Simulation summary

HSE06 gives Al on Hf's site next to Nb on Hf's site in monoclinic HfO2 (space group P21/c) (charge -1, spin 1/2, about C1 symmetry, nucleus: O with 1 Al at 2.10 Å, 2 Hf at 2.15 to 2.35 Å and 1 Nb at 2.24 Å, 2.24 Å from the atom with the most spin) an isotropic ¹⁷O hyperfine coupling a of 0.20 MHz, an axial ¹⁷O hyperfine coupling b (A∥ = a + 2b) of -3.09 MHz, a net spin on the atom (in its Voronoi cell) of 0.022 electrons and a net p spin on the atom (in its PAW sphere) of 0.003 electrons. r²SCAN molecular dynamics gives the recoil ejection of W from the surface of initially adsorbate-free W(110) slab with H added at an areal density of 3.5 nm⁻² (kick along the outward normal to W, 10 W-W and 1 W-H bonds to the surface, 1.06 Å below the highest atom, 0.85 nm² cell at 0 K, one trajectory at 11.21 eV recoil) a kinetic energy of the W along the normal (at 16.19 fs) of 9.96 eV, a kinetic energy of the W along the normal (at 31.59 fs) of 8.45 eV, a kinetic energy of the W along the normal (at 49.19 fs) of 6.69 eV, a kinetic energy of the W along the normal (at 68.99 fs) of 4.83 eV, a kinetic energy of the W along the normal (at 94.83 fs) of 3.21 eV and a kinetic energy of the W along the normal (at 124.83 fs) of 2.06 eV. harmonic transition-state theory on rev-vdW-DF2 gives the cleavage of CCCC(CF2)O* into CCCC(CF)O* and F* on the Al/Cu-terminated (101) surface of θ-phase CuAl2 (remark: this method missed its lab check on barriers; the surface itself rearranges) a log10 of the forward rate constant in s⁻¹ (200 °C) of 10.2, a log10 of the forward rate constant in s⁻¹ (300 °C) of 10.6, a log10 of the forward rate constant in s⁻¹ (400 °C) of 10.9 and a log10 of the backward rate constant in s⁻¹ (300 °C, per site at unit coverages) of -3.3. r²SCAN+rVV10 predicts that the etch step (*N)2(*NH)SiH + HF(g) + HF(g) → (*N)2(*NH)SiF + HF(g) + H2(g) (HF replacing H, with a second HF as the proton's relay) on β-Si3N4(0001) with 6.0 Si-H and 6.0 NH per nm² (1.50 nm² cell) has a lower bound on the transition state's imaginary frequency of 759 cm-1. r2SCAN gives Ta on Os's site in Os (space group P63/mmc) a Bader charge of Ta of 1.54 e, a magnetic moment of Ta of 0 μB, a relaxation volume of 3.4 Å³ and a shortest Ta-Os distance of 2.70 Å. DD-PBE0 on HSE06 geometries gives an Au substitutional on Mg in magnesium monoxide (space group Fm-3m, #225) (charge +1, spin 1, about Oh symmetry, nucleus: Mg with 6 O at 2.07 to 2.14 Å, 3.02 Å from the atom with the most spin, mean of 12 alike) a quadrupole coupling eQVzz/h of ²⁵Mg of 1.74 MHz and a net spin on the atom (in its Voronoi cell) of -0.004 electrons. optB88-vdW//rev-vdW-DF2 predicts that RuF adsorbed on Al/Ru-terminated RuAl(110) (remark: the same calculation in rev-vdW-DF2 missed its lab check) has a formation energy (against Ru(s), HF(g) and H2(g)) of 0.31 eV. optB88-vdW//rev-vdW-DF2 predicts that the decomposition step of surface-bound cyclic CCCHCHCH to cyclic CCCCHCH plus adsorbed H on Si/Ti-terminated Ti5Si3(0001) (remark: the same calculation in rev-vdW-DF2 missed its lab check; the program warned about an electronic state) has an activation barrier from the adsorbed reactant of 1.37 eV.